Computed values

DFT-r2SCAN run on Gd2Au2Sn (space group P4/mbm), (100) surface, 3.9 Å film finished: work function = 3.84 eV
SevenNet-0 (machine-learned potential) run on IrCo (space group #187) finished: volume = 12.7 Å³/atom
PBEsol+SOC run on Ba₂CdB₂O₆, slab cut parallel to the (100) plane, about 8 Å thick, with lead in place of the outermost barium finished: ionization energy = 5.58 eV
DFT-HSE06 run on Mo₃VS₃Se₅ (space group #156), titanium atom occupying a molybdenum lattice site (Ti_{Mo}) (site 1 of 3), 1 out of 9 finished: density of states within about 0.4 eV of the Fermi level = 0.174 states/eV per atom, spin polarisation near the Fermi level = -0.93 %, largest spin moment on one atom = 1.183 μB
DFT (LDA) run on trinickel silicide (space group #139), neutral nickel vacancy (VNi) (site 1 of 3), periodic cell with 32 atoms finished: density of states within about 0.4 eV of the Fermi level = 0.917 states/eV per atom
DFT-PBEsol run on PdIn, slab cut parallel to the (001) plane, about 10 Å thick, with cadmium in place of the outermost indium finished: density of states within about 0.2 eV of the Fermi level = 0.369 states/eV per atom
DFT-r2SCAN run on barium magnesium tetrafluoride (space group #36), (010) surface, 21.9 Å thick film finished: surface energy = 0.37 J/m2
HSE06@PBE run on MgZn₂InGaO₆ (space group #6) finished: computed band gap = 2.67 eV
MVS run on CdIn2SnO6 (space group R3), neutral Cd-on-In antisite (site 2 of 2), 30-atom cell (remark: doubtful: the moment doesn't fit the electron count, so bands are partly filled on this k-mesh) finished: net spin moment of the cell = 1.107 μB, largest spin moment on one atom = 0.130 μB
DFT-PBEsol run on Sc₂ZnGa (space group #225) finished: volume = 18.0 Å³/atom
mBEEF run on CaRhSi (space group #129), (100) surface, 10.2 Å thick film finished: computed band gap = 0.00 eV
DFT (LDA) run on Sc₄PAsBi₂ (space group #74) (remark: doubtful: it includes the strain energy of another functional's geometry) finished: energy of formation = -1.07 eV/atom
DFT-HSE06 run on HfPdCuIn (space group #216), (110) surface, 11.3 Å thick film finished: work function = 4.23 eV
PET-OMat-S (machine-learned potential) run on FeNiZn₂ (space group #123), (110) surface, 5.5 Å thick film finished: surface energy = 1.58 J/m2
DFT-HSE06 run on Fe₃PtNi₂ (space group #123) finished: computed band gap = 0.00 eV
DFT (LDA) run on Ti₃VSi₂Ge₂ (space group #47), neutral titanium vacancy (Vac_{Ti}) (site 3 of 3), vs. pure elements, 32 atoms/cell (remark: doubtful: it includes the strain energy of another functional's geometry) finished: defect formation energy = 2.41 eV
PBEsol+DMFT run on A15 V₃Pt (space group #223) finished: largest lasting moment of a d shell in the paramagnet = 0.292 μB, largest instantaneous moment of a d shell = 1.907 μB
DFT-r2SCAN run on La₄MnOS₆ (space group #186), neutral sulfur vacancy (VS) (3-fold site), vs. pure elements, 24 atoms/cell (remark: not the ground state) finished: defect formation energy = 4.52 eV
DFT (LDA) run on In2GaP3 (space group Pmn21), neutral O interstitial, 24-atom cell, from the pure elements (remark: doubtful: it includes the strain energy of another functional's geometry) finished: defect formation energy = -2.16 eV
PBEsol+D3(BJ) run on B₄PAs₂Sb (space group #8), (010) surface, 6.8 Å thick film finished: electron affinity = 4.86 eV
DFT-r2SCAN run on MgHoSn (space group #139) finished: energy of formation = -0.72 eV/atom
DFT-PBEsol run on Ca₂Ge₃O₈ (space group #12), (110) surface, 10.3 Å thick film finished: electron affinity = 3.40 eV
DFT-PBEsol run on InAl₂ (space group #164), (112̄0) surface, 4.5 Å thick film finished: surface energy = 0.75 J/m2
DFT-r2SCAN run on Y₂Sc₂GaN₅ (space group #160), neutral scandium vacancy (VSc) (site 2 of 2), periodic cell with 30 atoms (remark: doubtful: the moment doesn't fit the electron count, so bands are partly filled on this k-mesh) finished: net spin moment of the cell = 2.333 μB, largest spin moment on one atom = 0.354 μB